formula; symmetry; theory; remark; mixing energy relative to TiPtSe3Te and HfPtSe3Te in the Cm structure [meV atom⁻¹]
HfTiPt2Se6Te2; P1; HSE06+D3(BJ); doubtful: it includes the strain energy of another functional's geometry; 4.640